Calculated properties

AcIO5 (space group C2/c)
functional: r2SCAN
NN I–O separation: 1.81 Å
NN Ac–O separation: 2.43 Å

tetragonal Mo2B (space group I4/mcm)
functional: r2SCAN
nearest-neighbour spacing d(B–B): 2.37 Å
NN Mo–B separation: 2.38 Å

AgRuF₆ (space group R-3, No. 148)
functional: r2SCAN
NN Ru–F separation: 1.88 Å
NN Ag–F separation: 2.38 Å

HfZrO (space group P2₁/c, No. 14)
functional: r2SCAN
NN Hf–O separation: 2.25 Å
NN Zr–O separation: 2.29 Å

Na6Cu9(PO4)8 (space group P-1)
functional: r2SCAN
NN P–O separation: 1.53 Å
NN Cu–O separation: 1.89 Å
NN Na–O separation: 2.22 Å

Cs₂PuSe₂Cl₂ (space group I4/mmm, No. 139)
functional: r²SCAN+rVV10
NN Pu–Cl separation: 2.72 Å
NN Pu–Se separation: 2.75 Å
NN Cs–Cl separation: 3.45 Å

La₃Mg₇Sn₄ (space group C2/m, No. 12)
functional: r2SCAN
NN Mg–Sn separation: 2.86 Å
NN La–Sn separation: 3.40 Å

CrPt₇ (space group Fm-3m, No. 225)
functional: r2SCAN
NN Cr–Pt separation: 2.78 Å
nearest-neighbour spacing d(Pt–Pt): 2.78 Å

NiGa₂SnO₆ (space group R3, No. 146)
functional: r²SCAN+U
NN Ga–O separation: 1.91 Å
NN Sn–O separation: 2.03 Å
NN Ni–O separation: 2.06 Å

InSnSbSe (space group R3m, No. 160)
functional: r²SCAN+rVV10
NN In–Se separation: 2.69 Å
NN Sn–Se separation: 2.83 Å
NN In–Sb separation: 2.90 Å

Li2AgCuS2 (space group Ibam)
functional: r2SCAN
NN Cu–S separation: 2.17 Å
NN Li–S separation: 2.42 Å
NN Ag–S separation: 2.66 Å

ordered Ag₃In₀.₈Ga₀.₂ (space group P4/mmm, No. 123)
functional: r2SCAN
nearest-neighbour spacing d(Ag–Ag): 2.86 Å
NN Ag–Ga separation: 2.86 Å
NN Ag–In separation: 2.96 Å

Fr4Tl5As (space group I4)
functional: r2SCAN
NN Tl–As separation: 2.89 Å
nearest-neighbour spacing d(Tl–Tl): 3.04 Å
NN Fr–Tl separation: 3.97 Å

V₄Ru₅Ir (space group C2/m, No. 12)
functional: r2SCAN
NN V–Ru separation: 2.46 Å
NN V–Ir separation: 2.56 Å

C₈H₁₈F₆O₆P₂S₂ (space group R-3m, No. 166)
functional: r²SCAN+rVV10
NN C–H separation: 1.09 Å
NN C–F separation: 1.34 Å
NN O–S separation: 1.45 Å
NN C–P separation: 1.78 Å

Na2LiSbCl6 (space group R3)
functional: r²SCAN+rVV10
NN Li–Cl separation: 2.50 Å
NN Sb–Cl separation: 2.64 Å
NN Na–Cl separation: 2.72 Å